First-principles data

In2Rh3S2 shandite by PBEsol → square-wire resistivity ρ (w = 8 nm, T = 300 K) 71.6 μΩ·cm
HfBeSi (hafnium beryllium silicide) (space group P63/mmc, hexagonal) by PBEsol → square-wire resistivity ρ (w = 8 nm, T = 300 K) 55.9 μΩ·cm
K-Na-Ga-Al compound KNaGa2Al2 (space group P4mm, tetragonal) by PBEsol → square-wire resistivity ρ (w = 8 nm, T = 300 K) 45.2 μΩ·cm
TiVB4 (titanium vanadium boride) (space group P6/mmm, hexagonal) by PBEsol → square-wire resistivity ρ (w = 8 nm, T = 300 K) 17.4 μΩ·cm
KPtP (space group P213) by PBEsol → square-wire resistivity ρ (w = 8 nm, T = 300 K) 64.6 μΩ·cm
CaRu2P2 (calcium ruthenium phosphide) (space group I4/mmm, tetragonal) by PBEsol → square-wire resistivity ρ (w = 8 nm, T = 300 K) 28.1 μΩ·cm
MoAs2 (molybdenum arsenide) (space group C2/m, monoclinic) by PBEsol → square-wire resistivity ρ (w = 8 nm, T = 300 K) 41.1 μΩ·cm
As3Hf2Si (space group P-4m2, tetragonal) by PBEsol → square-wire resistivity ρ (w = 8 nm, T = 300 K) 43.4 μΩ·cm